Calculations on a free-standing (011) slab of monoclinic (P21/c) ZrO2 with 8 cation layers (2 O replaced by 2 F apiece on each surface per 38 Å² cell) with r2SCAN+rVV10 (remark: not checked against measurements) yield a d_1,2 (cation layers numbered from the surface, mean of both surfaces) of 1.595 Å, a d_2,3 (cation layers numbered from the surface, mean of both surfaces) of 2.122 Å, a d_3,4 (cation layers numbered from the surface, mean of both surfaces) of 1.585 Å and a d_4,5 (cation layers numbered from the surface, mean of both surfaces) of 2.136 Å. With r2SCAN+rVV10, we obtain for a free-standing (110) film of 8 cation layers cut from monoclinic (P21/c) HfO2 (in-plane lattice relaxed, with areas as cut, bare) (remark: not checked against measurements) a d_1,2 (cation layers numbered from the surface, mean of both surfaces) of 1.244 Å, a d_2,3 (cation layers numbered from the surface, mean of both surfaces) of 2.252 Å, a d_3,4 (cation layers numbered from the surface, mean of both surfaces) of 1.429 Å and a d_4,5 (cation layers numbered from the surface, mean of both surfaces) of 2.160 Å. With r2SCAN+rVV10, we obtain for a free-standing (100) slab of monoclinic (P21/c) Hf0.5Zr0.5O2 with 6 cation layers (ordering: alternating Hf/Zr planes, surface substitution: O → 2 F, substitutions per face per cell: 2, cell area: 27 Å²) (remark: not checked against measurements) a d_1,2 (cation layers numbered from the surface, mean of both surfaces) of 2.518 Å, a d_2,3 (cation layers numbered from the surface, mean of both surfaces) of 2.760 Å and a d_3,4 (cation layers numbered from the surface, mean of both surfaces) of 2.307 Å. Calculations on a free-standing (001) film of 6 cation layers cut from brookite (Pbca) TiO2 (indexed on a 9.2 × 5.4 × 5.1 Å cell, with 1 H2O taken up on each face per 50 Å² cell) with r2SCAN+rVV10 (remark: not checked against measurements) yield a d_1,2 (cation layers numbered from the surface, mean of both surfaces) of 2.546 Å, a d_2,3 (cation layers numbered from the surface, mean of both surfaces) of 2.581 Å and a d_3,4 (cation layers numbered from the surface, mean of both surfaces) of 2.548 Å.